Simulation summary

r2SCAN+rVV10 gives BaGaN [P4/nmm] a least plasma energy over polarisations of 1.33 eV, a share of sunlight that a flat surface absorbs of 64 %, a plasmonic quality −ε1/ε2 at 633 nm of 0.00 and a reflectance at 633 nm of 27 %.
PBEsol gives PbIn2Zr2S4 [P-3m1] (wavelength: 633, thickness: 10) a least plasma energy over polarisations of 3.59 eV, a ratio of the second-greatest to the greatest of the three principal plasma energies of 1, a reflectance at 633 nm of 44 %, a plasmonic quality −ε1/ε2 at 633 nm of 0.00, a lightness L* of 77 and a redness a* of -7.